DFT results

harmonic transition-state theory on rev-vdW-DF2 predicts that the splitting of surface-bound MoCl5 into adsorbed MoCl4 and one chlorine adatom on the silicon-terminated (110) face of Mo3Si precovered with 17.7 molybdenum atoms per square nanometer (supercell area of 1.35 nm²) (remark: this method missed its lab check on clean surfaces' barriers; may be too fast, as any rise to the separated fragments isn't counted; a reactant or product has no intact minimum; further bonds break past the saddle) has a log10 of the reactive uptake coefficient per gas-surface collision at T = 300 °C of 0.0.
harmonic transition-state theory on r²SCAN+rVV10//rev-vdW-DF2 gives HCOOH(ads) → COOH(ads) + H(ads) on Mo(110) at a (CH3)3CN precoverage of 2.9 nm⁻² (supercell area of 1.75 nm²) (remark: the same calculation in rev-vdW-DF2 missed its lab check on clean surfaces' barriers; any barrier to entering the layer is left out) a log10 of the reactive uptake coefficient at 300 °C, excluding site blocking by the layer of 0.0.
harmonic transition-state theory on RPBE//rev-vdW-DF2 predicts that the reaction Rh(EtCp)(cod)* → Rh(cyclo[CH2CH2CHCHCH2CHCHCH])(EtCp)* + H* on Rh(211) precovered with 7.9 NH per nm² (1.78 nm² cell, cod: 1,5-cyclooctadiene) (remark: any barrier to entering the layer is left out; may be too fast, as any rise to the separated fragments isn't counted) has a log10 of the reactive uptake coefficient at 300 °C, excluding site blocking by the layer of -22.8.
harmonic transition-state theory on rev-vdW-DF2 predicts that the reaction Ir(cod)(Cp)* → Ir(cyclo[CCHCHCHCH])(cod)* + H* on Ir(211) precovered with 7.7 NH per nm² (1.82 nm² cell, cod: 1,5-cyclooctadiene) (remark: this method missed its lab check on clean surfaces' barriers; any barrier to entering the layer is left out; may be too fast, as any rise to the separated fragments isn't counted) has a log10 of the reactive uptake coefficient at 300 °C, excluding site blocking by the layer of -3.8.
harmonic transition-state theory on optB88-vdW//rev-vdW-DF2 predicts that the reaction Al(CH3CH(CH2)CH3)3* → Al(CH3CH(CH2)CH3)2* + CH3CH(CH2)CH3* on Al/Ni-terminated NiAl(110) precovered with 2.4 Me-amd per nm² (1.64 nm² cell, Me-amd: N,N'-dimethylacetamidinate) (remark: the same calculation in rev-vdW-DF2 missed its lab check on clean surfaces' barriers; the layer rearranges into a higher form than its reference, and a lower one may exist; any barrier to entering the layer is left out; may be too fast, as any rise to the separated fragments isn't counted) has a log10 of the reactive uptake coefficient at 300 °C, excluding site blocking by the layer of -7.7.
harmonic transition-state theory on rev-vdW-DF2 predicts that H loss from SiH2Cl2* to give SiHCl2* and H* on the Si-terminated (112) facet of tetragonal-phase WSi2 already carrying 12.9 O adatoms per nm² (supercell area of 1.24 nm²) (remark: this method missed its lab check on clean surfaces' barriers; the barrier may be too high, as the path starts above the reactants' lowest state; the surface itself rearranges; the layer rearranges into a higher form than its reference, and a lower one may exist; may include a further rebuilding of the surface) has a log10 of the reactive uptake coefficient at 300 °C, excluding site blocking by the layer of -17.2.
harmonic transition-state theory on rev-vdW-DF2 gives scission of Si3H8* into SiH3SiH2* and SiH3* on Si-terminated TiSi2 (111) in the C54 structure, precovered with 10.3 CH3 per nm² (supercell area of 1.36 nm²) (remark: this method missed its lab check on clean surfaces' barriers; the layer has a lower arrangement that the search missed; the surface itself rearranges; may include a further rebuilding of the surface; only an estimate, as no saddle converged) a log10 of the reactive uptake coefficient at 300 °C, excluding site blocking by the layer of -25.2.
harmonic transition-state theory on RPBE//rev-vdW-DF2 gives the reaction Cu(Me-amd)* → Cu* + Me-amd* on Al-terminated θ-CuAl2(001) precovered with 2.2 Me-amd per nm² (1.83 nm² cell, Me-amd: N,N'-dimethylacetamidinate) (remark: the layer has a lower arrangement that the search missed; the saddle has no imaginary mode on a rigid slab; the surface itself rearranges; any barrier to entering the layer is left out; may be too fast, as any rise to the separated fragments isn't counted) a log10 of the reactive uptake coefficient at 300 °C, excluding site blocking by the layer of 0.0.
harmonic transition-state theory on rev-vdW-DF2 gives the decomposition of adsorbed Co(CO)4 to adsorbed Co(CO)3 and CO over Co/Si-terminated CoSi(100) with 13.7 preadsorbed silicon atoms per square nanometer (supercell area of 1.17 nm²) (remark: this method missed its lab check on clean surfaces' barriers; the saddle has no imaginary mode on a rigid slab; the surface itself rearranges; may be too fast, as any rise to the separated fragments isn't counted) a log10 of the reactive uptake coefficient per gas-surface collision at T = 300 °C of 0.0.
harmonic transition-state theory on RPBE//rev-vdW-DF2 predicts that the elementary step HCOOH* → HCOO* + H* on Ru(10-15) precovered with 1.8 cyclopentadienyl groups per nm² (supercell area of 1.69 nm²) (remark: any barrier to entering the layer is left out) has a log10 of the reactive uptake coefficient at 300 °C, excluding site blocking by the layer of -1.1.
harmonic transition-state theory on RPBE//rev-vdW-DF2 predicts that the reaction Ru(tmm)(CO)3* → Ru(CH2C(CH)CH2)(CO)3* + H* on Al-terminated RuAl(100) precovered with 6.2 CH3 per nm² (1.61 nm² cell, tmm: trimethylenemethane) (remark: the barrier may be too high, as the path starts above the reactants' lowest state; the barrier may be too low, as DFT didn't follow the whole path; may be too fast, as any rise to the separated fragments isn't counted) has a log10 of the reactive uptake coefficient at 300 °C, excluding site blocking by the layer of -30.7.
harmonic transition-state theory on RPBE//rev-vdW-DF2 gives the reaction Si2Cl6* → 2 SiCl3* on Ni-terminated δ-Ni2Si(100) (axes b < a < c) precovered with 22.9 Ni per nm² (supercell area of 1.05 nm²) (remark: the path may rise further; only an estimate, as no saddle converged; may be too fast, as any rise to the separated fragments isn't counted; further bonds break past the saddle) a log10 of the reactive uptake coefficient per gas-surface collision at T = 300 °C of -11.5.